Simulation summary

B3LYP-D4/C-PCM run on intermediate in the aqueous cleavage of the Si-O bond of Si(OSiH3)2(OH)-OH (a cluster model of SiO2) by OH⁻, 3 further explicit waters, etchant at 1 mol/L, associative path; at this point: adduct finished: Si–O distance to the leaving group = 1.772 Å